- ZrHfO4 (space group Pc), (C_O + Sr_Hf) complex, polar orthorhombic phase, Hf and Zr in alternate (001) planes, charge -1, spin 1/2, on the O site with 2 Hf and 1 Zr at a mean 2.11 Å, about C1 symmetry, nucleus: C with 1 O at 1.45 Å, 1 Zr at 2.17 Å, 2 Hf at 2.17 to 2.86 Å and 1 Sr at 2.61 Å, part of the defect and with the most spin: r²SCAN on HSE06 geometries Voronoi atomic spin population ρ 0.697 electrons
- transition state for the gas-phase ligand-exchange reaction SiH3N(CH3)2 + BBr3 → SiH2BrN(CH3)2 + BHBr2, on the singlet potential energy surface: ωB97X-D3(BJ) r_Si–H (breaking bond) 1.92 Å, bond order (Mayer) of the Si–H bond undergoing cleavage 0.26, r_B–Br (breaking bond) 2.06 Å, bond order (Mayer) of the B–Br bond undergoing cleavage 0.91, incipient Si–Br bond distance 2.63 Å, Mayer bond order of the incipient Si···Br bond 0.46
- amorphous indium zinc oxide with an atomic In:Zn ratio of 2:1, O atom (bonded to 2 In and 1 Zn; 2.39 Å from the defect) at an O vacancy (charge 0; the missing O was bonded to 3 In and 1 Zn; nearest metals Zn at 1.8 Å, In at 1.8 Å, In at 2.5 Å, In at 2.7 Å and Zn at 3.8 Å): r²SCAN (remark: such values missed their lab check; a learned potential made the glass) ¹⁷O QCC (C_Q) 4.11 MHz, ηQ 0.40
- reaction Ir(EtCp)(chd)* → Ir(EtCp)* + chd* on Ir(211) precovered with 5.5 H per nm², 1.82 nm² cell, chd: 1,3-cyclohexadiene: harmonic transition-state theory on optB88-vdW//rev-vdW-DF2 (remark: the same calculation in rev-vdW-DF2 missed its lab check on clean surfaces' barriers; an adsorbate's ring lies on the surface, and has nearly left its metal; DFT didn't follow the whole path; the saddle is mainly another motion than the bond's breaking; may be too fast, as any rise to the separated fragments isn't counted) log10(k1/s⁻¹), forward step, T = 200 °C -1.1, log10(k1/s⁻¹), forward step, T = 300 °C 1.5, log10(k1/s⁻¹), forward step, T = 400 °C 3.3
- zb-ZnS(110) with 1 ML H2S (one per top Zn), a third of the H2S dissociated to SH + H, etch step *Zn + *SH + HCl(g) → *Zn-Cl + H2S(g) (HCl turning SH into H2S), surface area of 1.22 nm² per cell: rev-vdW-DF2//r²SCAN+rVV10 (remark: not checked against measurements; the reference surface relaxed to a lower form) E_ads before reaction (negative = bound) -0.33 eV, E_rxn, isolated reactants to isolated products -0.36 eV, most favorable ΔEr among the sites examined, with reactants and products both at infinite separation -0.37 eV
- reaction Al(N(CH3)2)3* → Al(N(CH3)2)2* + N(CH3)2* on Al-terminated θ-CuAl2(001) precovered with 2.2 acac per nm², 1.83 nm² cell, acac: acetylacetonate: RPBE//rev-vdW-DF2 (remark: the surface itself rearranges; the layer rearranges into a higher form than its reference, and a lower one may exist; the layer has a lower arrangement that the search missed; the reactant is unbound in this method, so this means little) activation barrier relative to the adsorbed reactant 0.90 eV
- second intermediate in the aqueous oxidation of the Si-H bond of Si(CH3)3-H (a cluster model of hydrogen-rich SiC or SiCO) by HO2⁻, 3 further explicit waters, etchant at 1 mol/L, multistep oxidation; at this point: with the bond broken and a new group on the center: ωB97M-V/SMD//B3LYP-D4 IAO charge on the central Si atom 1.59 e, IAO-derived partial atomic charge on the H being displaced -0.55 e, Wiberg bond order of the new Si–O bond 0.72
- bare monoclinic HfO2(-111), surface Hf atom (bonded to 6 O, and to N of the adsorbate; 0.8 Å below the adsorbate-free surface's top heavy atom) beside intact adsorbed SiH3(NiPr2), coverage 0.76 per nm²: HSE06 ΔSCF on r²SCAN+rVV10 geometries (remark: its lab check passed, but had no case like this; at best metastable, as a reacted form is lower; less sure for a transition metal in a compound) Hf 4f7/2 BE shift from the substrate signal -0.01 eV
- hexagonal Re (space group P63/mmc), freestanding (0001) thin film (t = 2.23 nm), 10-atomic-layer film with current flowing along [11-20] at 300 K: r²SCAN (remark: not checked against measurements) ballistic conductance per unit width 29.6 G₀/nm, Sharvin conductance per unit cross section GSh/A 1.03 ×10¹⁵ S/m², ballistic conductance per unit area relative to bulk 0.926, σ/σ_bulk (same constant τ) 0.923
- rupture of the Al–O linkage of Al(OH)2(H2O)–OSi(OH)3 (a molecular model of aluminum silicate) on reaction with HBr in water, 3 extra explicit H2O, [preassociated etchant] = 1 M, via initial coordination of the entering group to the metal: r²SCAN-D4/SMD//B3LYP-D4 (remark: this method missed its lab check; the change with temperature is unreliable; the metal has fewer neighbors than in many solids, so may react far more easily than its film; the metal may hold too few waters; ωB97M-V's barriers on metals are below measured ones; forms with a further bridge, which can be much lower, were left out) log10 of the per-bond transition state theory rate in s⁻¹ at 80 °C with 1 M preformed etchant complex 3.5
- non-crystalline In–Ga–Zn oxide with [In]:[Ga]:[Zn] = 2:1:3, O atom (bonded to 1 In and 2 Zn at 1.89 to 2.14 Å), quenched, defect-free, sample ID 4: r²SCAN with semicore states (remark: such values missed their lab check; a learned potential made the glass) ¹⁷O QCC (C_Q) 3.44 MHz
- 2H-AlN, W_Al defect, charge 0, spin 3/2, about Cs symmetry, nucleus: Al with 4 N at 1.88 to 1.90 Å, 3.2 Å from the atom with the most spin: HSE (remark: the ground state is unsure; the isotropic part lacks core polarization) aluminum-27 A-tensor principal value closest to zero 6.04 MHz, ²⁷Al principal hyperfine constant Aii (middle in magnitude) 6.83 MHz, principal ²⁷Al hyperfine coupling of largest magnitude 7.78 MHz
- zinc blende ZnSe, Si_Zn defect, charge state +2, free-carrier scattering neglected: PBEsol (partly with r²SCAN force constants) + T-matrix and Boltzmann transport (remark: the same calculation in r2SCAN missed its lab check on dopants that give free carriers; the defect's scattering is probably a little low) number density of defects degrading the 300 K lattice thermal conductivity by 10% 3.6e+19 per cm³, number density of defects degrading the 300 K lattice thermal conductivity by 50% 6.4e+20 per cm³
- oxygen vacancy (V_O) in the vicinity of the β-Ga2O3(-201)/amorphous Al2O3 interface, 6.0 Å into the β-Ga2O3 from interface 1, at a site bonded to 4 Ga, Fermi level at the VBM of β-Ga2O3, against O2 molecules: r²SCAN (remark: one site in one model; not checked against measurements) E^f (q = +2) 0.61 eV, E^f (q = +1) 3.19 eV, E^f (q = 0) 5.17 eV
- diamond cubic Si, (Bi_Si + Si_i) complex, spin state with total moment 1 μB for defect charge +2 and 0 μB for defect charge +1, metastable form of the defect at charge +2: DD-r²SCAN (remark: one charge is never the lowest (negative U); the pair isn't bound at some charges; such values missed their lab check) lattice relaxation energy in charge state +2, starting from the relaxed structure of charge state +1 0.53 eV, lattice relaxation energy in charge state +1, starting from the relaxed structure of charge state +2 0.23 eV
- NH2NH* → NHNH* + H* on Rh(100): r²SCAN+rVV10//rev-vdW-DF2 (remark: not checked against measurements) energy change of the surface reaction, each species adsorbed on its own -0.84 eV
- tetragonal (P42/nmc) HfO2 with Ca on 3.12% of the cation sites, compensating vacancies on 1.56% of the O sites and uncompensated vacancies on 3.12% of the O sites, stress-free, one quasi-random Hf31CaO61 cell: HSE (remark: not checked against measurements; the tetragonal cell is distorted, and is tetragonal only on average) pseudocubic short-axis length 5.069 Å, length of the middle pseudocubic axis 5.078 Å, length of the longest pseudocubic cell edge 5.178 Å
- hydroxylated monoclinic ZrO2(001) surface bearing 7.5 bridging OH per nm², reaction O-H* + O-Ta(NMe2)4* → (O)2Ta(NMe2)3* + HNMe2 (later ligand exchange; following O-H* + Ta(NMe2)5 → O-Ta(NMe2)4* + HNMe2; the grafted Ta is bonded to two O of the surface), in-plane supercell area of 1.07 nm²: r²SCAN+rVV10 (remark: this method missed its lab check on barriers) activation energy 0.12 eV, Ea,rev (from adsorbed products) 0.53 eV
- diamond-cubic Ge, (Bi_Ge + F_i) complex, lowest-energy configuration for each charge state: HSE lowest principal elastic dipole moment at charge 0 (positive sign: defect expands the lattice) 10.4 eV, second-largest principal component of the elastic dipole tensor for charge state 0 (positive if the defect expands the lattice) 10.4 eV, largest principal value of the elastic dipole tensor in charge state 0 (positive for lattice expansion) 11.9 eV
- h-BN (space group P63/mmc), (Si_B + V_N) complex, at the measured lattice, charge +2, atom: Si with 3 N at 1.69 to 1.97 Å, part of the defect: r²SCAN (remark: the vacancy's electrons may be shared out unevenly) ground-state q_Bader(Si) 2.18 e
- amorphous In-Ga-Zn oxide (In:Ga:Zn = 3:2:1), O atom (of a hydroxyl; neighbours In at 2.20 Å (which has 6 O), In at 2.21 Å (5 O); H at 1.002 Å; 1.0 Å from the defect) at interstitial H (charge +1; as a hydroxyl; nearest metals In at 2.4 Å, In at 2.6 Å, Ga at 3.0 Å, In at 3.1 Å and In at 3.3 Å), 1 eV broadening, energy scale calibrated to ZnO's measured peak: r²SCAN with a full core hole (remark: not checked against measurements; a learned potential made the glass) O K-edge XANES peak height (absolute cross section, peak 1 of 3) 0.90 Mb, absolute height of the 2nd of 3 peaks in the oxygen K-edge absorption spectrum 0.87 Mb, O K-edge XANES peak cross-section (peak 3 of 3) 1.28 Mb
- Br adsorbed on clean Ru(10-10), coverage 2.2 nm⁻², surface area of 0.92 nm² per cell: RPBE//r²SCAN+rVV10 (remark: its electronic state is in doubt; r2SCAN+rVV10 missed its lab check on level shifts; r2SCAN+rVV10's magnetism here may be an artefact) electron work function 4.79 eV, Δφ vs. the unmodified surface 0.23 eV
- amorphous In-Ga-Zn oxide (In:Ga:Zn = 1:3:2), O atom (bonded to 2 Ga and 1 Zn; 3.72 Å from the defect) at interstitial H (charge +1; as a hydroxyl; nearest metals Ga at 2.4 Å, Zn at 2.6 Å, In at 3.0 Å, Ga at 3.1 Å and Zn at 3.3 Å): LAK on r²SCAN geometries (remark: such values missed their lab check; a learned potential made the glass) ¹⁷O QCC (C_Q) 3.64 MHz
- amorphous InGaZnO4 quenched at 270 K/ps, Ga atom (bonded to 4 O; 3.21 Å from the defect) at an O vacancy with one H 3.6 Å away (charge -1; as H on metal; the missing O was bonded to 2 In and 1 Ga; the metals nearest to the vacant site are Zn at 1.5 Å, In at 1.9 Å, Zn at 2.1 Å, Zn at 2.6 Å and Ga at 3.0 Å): r²SCAN (remark: not checked against measurements; a learned potential made the glass; metals trap two of the electrons, and in HSE06 such forms are almost never as stable as charge +1; includes a lasting rearrangement of the glass; without the cell's charged background, about 0.2 eV higher per unit of positive charge; with the core hole its sign may differ) initial-state Ga 1s core-level shift (CLS) from the mean Ga binding energy in the defect-free film 0.10 eV, Ga 1s binding energy shift in the initial-state approximation, relative to the same atom without the defect -0.01 eV
- Co(0001) (clean surface), surface Co atom (bonded to 9 Co, and to Cl of the adsorbate; level with the adsorbate-free surface's top heavy atom; one of 6 alike) beside reacted GaCl3 (split into ClGa (on Co) and 2 × Cl (on Co)), surface coverage 1.19 nm⁻²: PBEsol ΔSCF on r²SCAN+rVV10 geometries (remark: its lab check passed, but had no case like this; other products may be lower; about the mean of a spin-split line) Co 2p3/2 BE shift from the substrate signal -0.25 eV
- Cu single atom on free-standing 1L 1T-PtSe2 with one V_Pt: r²SCAN+rVV10 (remark: not checked against measurements; may not be converged; a trap on the path costs more to leave; from below, a trap on the path costs more to leave; leaving the opening costs more) permeation barrier through the sheet from the lower side, relative to the adsorption site where the atom lands 1.16 eV
- dissociation step *WO(C6H6) → *WO + *C6H6 on the (110) facet of W: rev-vdW-DF2 W–C distance in the transition state, breaking bond 3.34 Å, ν_imag of the transition state (magnitude, slab frozen) 99 cm^-1, transition-state net Bader charge of the adsorbate -1.52 e, ΔZPE‡ (forward) -0.01 eV
- α-cristobalite SiO2(101) with 4.9 single silanols per nm², etch step (*NH)3SiF + CH3F(g) → (*NH)2SiF2 + *NH(CH3) (CH3F breaking the Si-N back bond; NH in place of three of the site's O neighbours), 1.63 nm² cell: rev-vdW-DF2//r²SCAN+rVV10 (remark: r2SCAN+rVV10 missed its lab check on barriers) activation energy of the reverse reaction, measured from an intermediate 2.60 eV
- hydrogenated amorphous silicon (a-Si:H) containing 10% hydrogen (H12Si108 supercell), reaction Si-H + CH3OH → Si-OCH3 + H2 of one molecule with one Si-H bond, at one 1.49 Å bond picked as typical, with the attacked Si bonded to 1 H and 3 Si, and the leaving H to 1 Si, at the transition state: r²SCAN+rVV10 (remark: a learned potential made the glass) partial charge of the attacked silicon from Bader analysis 0.78 e, net Bader charge on the departing H -0.44 e, Bader charge of the molecule-derived O -1.29 e, QTAIM charge of the transferred H atom 0.31 e
- alpha-GaN, Ir_Ga defect, charge -1, spin 3/2, about C3v symmetry, nucleus: Ga with 4 N at 1.90 to 1.97 Å, 3.15 Å from the atom with the most spin, mean of 3 alike: HSE (remark: the isotropic part lacks core polarization) ⁶⁹Ga isotropic hyperfine coupling 11.3 MHz, Ga-69 dipolar hyperfine constant A_dip (A∥ = A_iso + 2A_dip) -0.82 MHz
- anatase TiO2, gold interstitial migration, path: the lowest for long-range travel, charge +1: HSE (remark: not checked against measurements) ΔP_min, lowest principal value of the transition-state elastic dipole tensor less the orientational average of the ground-state one (P > 0 for expansion) -6.3 eV, middle principal value of the elastic dipole difference between the transition state and the orientational average of the ground state, positive for expansion 2.9 eV, highest principal value of the activation elastic dipole tensor (saddle point minus orientation-averaged ground state, positive for expansion) 17.9 eV
- the gas-phase protolysis Rh(MeCp)(chd) + PH3 → Rh(PH2)(chd) + MeCpH, MeCpH: 1-methylcyclopentadiene, chd: 1,3-cyclohexadiene: ωB97X-D3(BJ) new Rh–P bond length in the first product 2.25 Å, BO_Mayer(Rh–P) of the new bond in product 1 1.09, Hirshfeld charge of Rh in the first product 0.24 e, H–C internuclear separation for the new bond in the second-listed product 1.11 Å, H-C Mayer BO (bond formed, product 2) 0.92